Computed values

Crystal, System, Method, Remark, Formation energy of the Si self-interstitial atom (SIA) [eV]
Si self-diffusion along the Σ19 (331)[1-10] symmetric tilt grain boundary in diamond-cubic Si, charge state 0, DD-PBE0, not checked against measurements, 2.64